With DFT (PBEsol), we obtain for As substituting for Si (site 2 of 3) in TiNbNi2Si4 (space group P4mm) (1 in 16) a near-Fermi-level density of states (DOS, window half-width ≈ 0.4 eV) of 0.624 states/eV per atom, a DOS spin polarization near EF of -1.01 % and a highest spin moment of any atom of 0.077 Bohr magnetons.
Calculations on TiIr2Ga (space group I4/mmm) with r2SCAN+SOC yield a volume per atom of 14.3 Å³/atom.
With PBEsol+DMFT, we obtain for the (100) surface plane of intermetallic Nb2Fe (space group I4/mcm, tetragonal) (thickness t = 6.0 Å) a calculated bandgap of 0.00 eV.
With DFT (r2SCAN), we obtain for the neutral point defect Ti_Ni in titanium nickel germanide TiNiGe (space group P4/nmm, tetragonal) (pure-element reservoirs, 24-atom supercell) a ΔEf of 0.76 eV.
Calculations on the (010) surface of Sc6As2S (space group C2/m) (3.7 Å film) with BEEF-vdW yield a near-Fermi-level density of states (DOS, window half-width ≈ 0.2 eV) of 1.448 states/eV per atom.
With DFT (r2SCAN), we obtain for the (010) surface plane of intermetallic Ba3Sr3Mg2 (space group Immm, orthorhombic) (thickness t = 8.9 Å) a mean nearest-neighbor separation of 3.807 Å, a geometric slab thickness excluding atomic radii of 6.311 Å and a smallest interatomic separation of 3.565 Å.
With DFT (PBEsol), we obtain for Ca4Sn2N (space group I41/amd) (remark: without LO-TO splitting) a highest-frequency Γ mode without LO–TO splitting of 387 cm⁻¹.
Calculations on the point defect Ba_La (14-fold site) in intermetallic LaRhSn2 (space group C2/m, monoclinic) (1/8 substitution) with DFT (r2SCAN) yield a lattice parameter a of 17.92 Å, a cell parameter along the b axis of 9.715 Å, a c-axis lattice parameter of 4.723 Å, a mean dopant-site bond length (CN = 14) of 3.647 Å and a lattice volume change on a per-atom basis of 1.254 %.
With MVS, we obtain for the neutral point defect V_Se in Ba2TaS2Se2 (space group I4/mmm, tetragonal) (35-atom supercell) a near-Fermi-level density of states (DOS, window half-width ≈ 0.4 eV) of 0.407 states/eV per atom.
Calculations on the lithium copper manganese selenide LiCu3MnSe4 (space group P-43m, cubic) with PBEsol+DMFT yield a largest local d moment surviving at long times in the paramagnet of 3.495 Bohr magnetons and a maximum instantaneous local moment of a d shell of 3.700 Bohr magnetons.
With HISS, we obtain for the (11-20) surface of LiRaFeF6 (space group P312) (5.3 Å film) a calculated bandgap of 6.38 eV.
Calculations on SnGe3Te4 (space group Amm2, orthorhombic) with mBEEF (remark: doubtful: it includes the strain energy of another functional's geometry) yield a ΔH_mix relative to GeTe (I4/mmm) and SnTe (I4/mmm) of 14.14 meV atom⁻¹.